Calculated properties

r²SCAN+D3(BJ) run on VSnPtS6 in Cm, sheet, 1 layer finished: maximum local spin moment = 1.223 μB
BLYP run on FeIr3 in Pm-3m (remark: doubtful) finished: maximum local spin moment = 2.452 μB